First-principles data

We ran GGA-PBE on NaGeP (P63mc) and found that its E_f is -0.3 eV atom⁻¹. When BeAs2 (I4122, #98) is calculated with r2SCAN+rVV10, the E_f is 0.0 eV atom⁻¹. When KTl3Ca4F12 (Pm) is calculated with r²SCAN, the E_f is -3.4 eV atom⁻¹. Experiment gives KBH4 (Fm-3m) a formation enthalpy of -227.4 kJ/mol (298 K). We ran r²SCAN on KBH4 (potassium tetrahydroborate) (R3m, #160) (NM calculation) and found that its E_f is -0.4 eV atom⁻¹. We ran r²SCAN on VScN2 (P63/mmc, #194) and found that its E_f is -1.7 eV atom⁻¹. We ran r²SCAN on NiFeSi2 (P21, #4) and found that its E_f is -0.4 eV atom⁻¹. When RhNaH3 (P63/mmc, #194) is calculated with r²SCAN, the E_f is -0.3 eV atom⁻¹. We ran r2SCAN+rVV10 on Th2Te (I4/mmm) and found that its E_f is -0.6 eV atom⁻¹. When GaHg3OF7 (P3m1, #156) is calculated with r2SCAN+D4, the E_f is -1.8 eV atom⁻¹. When PtRhRe (Imm2, #44) is calculated with r²SCAN, the E_f is -0.2 eV atom⁻¹. We ran r2SCAN+rVV10 on BiLaO3 (Pnma, #62) and found that its E_f is -2.5 eV atom⁻¹. We ran r²SCAN on CdPbF4 (P4/mmm, #123) and found that its E_f is -2.5 eV atom⁻¹. When laitakarite (Bi4Se2S) is calculated with optB86b-vdW, the E_f is -0.3 eV atom⁻¹. We ran r²SCAN on BaGaSbO (Pmn21) (no spin) and found that its E_f is -1.6 eV atom⁻¹. We ran r2SCAN+rVV10 on CuCrS2 (copper chromium disulfide) (R3m, #160) and found that its E_f is -0.8 eV atom⁻¹. We ran GGA-PBEsol on CaCdPb2 (P4/mmm) and found that its E_f is -0.2 eV atom⁻¹. We ran r²SCAN on K2Ti4O9 (potassium tetratitanate) (C2/m, #12) and found that its E_f is -3.1 eV atom⁻¹. When LiSbP2Se6 (P-31c) is calculated with r²SCAN, the E_f is -0.4 eV atom⁻¹. We ran r²SCAN on ReCa2NaO6 (R-3, #148) and found that its E_f is -2.5 eV atom⁻¹. Measurements on Tl2O (R-3m) find a formation enthalpy of -175 kJ/mol (298 K). We ran r²SCAN on Tl2O (P-3m1) and found that its E_f is -0.7 eV atom⁻¹. When TiSiS4 (I-4, #82) is calculated with r2SCAN+D4, the E_f is -1.0 eV atom⁻¹. When Pd3S8 (R-3, #148) is calculated with r²SCAN, the E_f is -0.2 eV atom⁻¹. We ran r²SCAN on Rh2Fe2LiP12 (C2/m, #12) and found that its E_f is -0.5 eV atom⁻¹. When FeNi2P2 (P3m1) is calculated with r²SCAN, the E_f is -0.2 eV atom⁻¹.